Simulation summary

We ran SevenNet-l3i5 (machine-learned potential) on Cu3Co2Ni (space group P4/mmm) and found that its elastic constant C44 is 108.2 GPa. We ran SevenNet-0 (machine-learned potential) on NbSiC2 (space group P3m1) and found that its elastic constant C44 is 52.12 GPa, its Poisson's ratio (Hill average) is 0.350, its longitudinal speed of sound in a polycrystal is 7.495 km/s, its transverse speed of sound in a polycrystal is 3.598 km/s and its elastic Debye temperature is 522.5 K. We ran PET-MAD-S 1.6 (machine-learned potential) on PbZnTe2 (space group R-3m) and found that its elastic constant C44 is 22.85 GPa. We ran MACE-MPA-0+D3(BJ) (machine-learned potential) on In3GaAs2P2 (space group P-4m2) and found that its elastic constant C44 is 37.12 GPa, its Poisson's ratio (Hill average) is 0.326, its Vickers hardness (empirical estimate) is 3.941 GPa, its longitudinal speed of sound in a polycrystal is 4.472 km/s, its transverse speed of sound in a polycrystal is 2.273 km/s and its elastic Debye temperature is 256.9 K. When Au4Cd (space group R-3m) is calculated with PET-MAD-S 1.6 (machine-learned potential), the elastic constant C44 is 19.78 GPa, the Poisson's ratio (Hill average) is 0.437, the longitudinal speed of sound in a polycrystal is 2.792 km/s, the transverse speed of sound in a polycrystal is 0.933 km/s and the elastic Debye temperature is 120.1 K. When LiGdOS (space group P4/nmm) is calculated with MACE-MPA-0 (machine-learned potential), the elastic constant C44 is 12.49 GPa. When RuRhCo2 (space group P3m1) is calculated with PET-OMat-S (machine-learned potential), the elastic constant C44 is 96.74 GPa, the Poisson's ratio (Hill average) is 0.277, the longitudinal speed of sound in a polycrystal is 5.878 km/s, the transverse speed of sound in a polycrystal is 3.265 km/s and the elastic Debye temperature is 465.3 K. We ran GGA-PBE on ScBi (space group Fm-3m) (lattice fixed to that of ScSb) and found that its elastic constant C44 is 20.70 GPa, its Poisson's ratio (Hill average) is 0.300, its longitudinal speed of sound in a polycrystal is 3.922 km/s, its transverse speed of sound in a polycrystal is 2.095 km/s and its elastic Debye temperature is 236.6 K.